Calculated properties

compound & symmetry & system & theory & remark & result \\
\hline
wurtzite aluminium nitride & - & Li–S defect pair ($\mathrm{Li_{Al}}$–$\mathrm{S_{N}}$), charge 0, spin 1/2, about Cs symmetry, nucleus: S with 1 Li at 2.17 Å and 3 Al at 2.19 to 2.26 Å, part of the defect, 3.12 Å from the atom with the most spin & PBEsol on HSE06 geometries & the isotropic part lacks core polarization & ³³S hfcc a$_{iso}$ 5.00 MHz; uniaxial hyperfine constant (A∥ − a)/2 of sulfur-33 4.69 MHz \\
the reaction Ir(C2H4)2(Cp)* → Ir(C2H4)2* + (Cp)* on Ir(211) precovered with 7.7 NH per nm² & - & 1.82 nm² cell & r2SCAN+rVV10//rev-vdW-DF2 & the same calculation in rev-vdW-DF2 missed its lab check on clean surfaces' barriers; an adsorbate's ring lies on the surface, and has nearly left its metal & energy barrier for the surface reaction from the adsorbed initial state 0.19 eV \\
alpha-quartz silicon dioxide & P3$_2$21, #154 & Sn–Na defect pair ($\mathrm{Sn_{Si}}$–$\mathrm{Na_{i}}$), minimum-energy configuration at every charge state & HSE06 hybrid DFT & the supercell may bias an open shell's anisotropy; depends on the cell's size; not checked against measurements & biaxial strain coefficient of the formation energy, (001) plane, tensile strain positive, charge state q = 0 -140 meV/%; dE_f/dε for uniaxial stress ∥ [100] (ε > 0 in tension, q = 0, min. over orientations) -112 meV/%; maximum ∂E$_{form}$/∂ε over orientations, uniaxial tension along [100] with lateral relaxation, charge state 0 -38 meV/% \\
amorphous InGaZnO4 of low density (5.53 g/cm³) & - & O vacancy holding one H (charge -1; with two electrons trapped on metals) & r2SCAN meta-GGA & not checked against measurements; a learned potential made the glass; without the cell's charged background, about 0.2 eV higher per unit of positive charge; with the core hole its sign may differ; some sites may ionize in a larger cell; some sites aren't minima in HSE06; some sites include a lasting rearrangement of the glass; most sites are probably less stable than at charge +1 & defect-induced change in the average initial-state 1s binding energy of the same oxygen atoms within 4 Å of the defect (mean across 29 sites) -0.07 eV; initial-state ΔE$_B$(O 1s) (mean for the defect's O neighbors within 4 Å, referenced to the same atoms in the defect-free cell, lowest of 29 sites) -0.29 eV; initial-state chemical shift of the O 1s binding energy (average for neighbouring O atoms up to 4 Å from the defect, relative to their own defect-free values, upper end of the range over 29 sites) 0.20 eV \\
wurtzite gallium(III) nitride & - & Si–vacancy defect pair ($\mathrm{Si_{Ga}}$–$\mathrm{V_{Ga}}$), net magnetization 2 μB (q = 0), 1 μB (q = -1) & r2SCAN meta-GGA & the spin is unsure; from an extrapolated curve; such barriers missed their lab check, and real ones can be far lower & classical e⁻ capture barrier (CCD curve crossing, q$_{initial}$ = 0) 1.19 eV \\
sphalerite (zinc(II) sulfide) & - & S-site H ($\mathrm{H_{S}}$) & r2SCAN with HSE06 band edges & the host's gap may be too narrow; this method missed its lab check & (+/-) charge transition level above the VBM 2.47 eV; (+/-) charge transition level below the CBM 0.91 eV \\
hafnium zirconate (HfZrO$_4$) & P-1, #2 & Hf-site Be ($\mathrm{Be_{Hf}}$), alloy with ordered site occupancies, growth conditions best suited to forming the defect, μ_Be − μ_Be(elemental) = -4.85 eV, μ_Hf − μ_Hf(elemental) = -9.21 eV & r2SCAN with HSE06 band edges & not checked against measurements & defect formation energy ΔH$_D$,q (q = +2, E$_F$ = E$_V$) 2.52 eV; defect formation energy ΔH$_D$,q (q = +1, E$_F$ = E$_V$) 3.52 eV; defect formation energy ΔH$_D$,q (q = -2, E$_F$ = E$_V$) 6.95 eV; defect formation energy at mid-gap 1.57 eV \\
bare Pt(111) surface & - & ordered monolayer of the amine C10H6F17N (R-NH2 → RNH2*, R = 1H,1H,2H,2H-perfluorodecyl), packing density 2.5 molecules/nm², 1 per supercell & optB88-vdW on rev-vdW-DF2 geometries & not checked against measurements; noisy by about 0.05 eV & substrate workfunction (WF) before SAM deposition 6.00 eV \\